| Formula | System | Method | Remark | ¹⁷O C_Q [MHz] |
|---|---|---|---|---|
| amorphous InGaZnO_x (In/Ga/Zn molar ratio 1/4/1) | O atom (bonded to 3 Ga; 2.86 Å from the defect) at an O vacancy holding one H (charge +1; as H on metal; the missing O was bonded to 2 Ga and 1 Zn; nearest metals Zn at 1.6 Å, Ga at 1.7 Å, Ga at 3.1 Å, Ga at 3.1 Å and Ga at 3.3 Å) | LAK on r2SCAN geometries | such values missed their lab check; a learned potential made the glass | 4.53 |
| amorphous In-Ga oxide (In:Ga = 1:5) | O atom (bonded to 2 In and 1 Ga; 3.21 Å from the defect) at interstitial H (charge +1; as a hydroxyl; nearest metals Ga at 2.5 Å, Ga at 2.6 Å, In at 2.8 Å, Ga at 2.8 Å and Ga at 2.8 Å) | LAK on r2SCAN geometries | such values missed their lab check; a learned potential made the glass; includes a lasting rearrangement of the glass | 4.46 |